PBEsol on HSE06 geometries run on bixbyite In2O3, molybdenum substituting for indium next to an interstitial fluorine atom, charge 0, spin 1, on the In site with 6 O at a mean 2.19 Å, about C1 symmetry, nucleus: In with 6 O at 2.13 to 2.23 Å, 3.4 Å from the atom with the most spin finished: indium-115 quadrupole coupling constant eQV_zz/h = 115 MHz, integrated spin magnetization in the atom's Voronoi volume = 0.009 electrons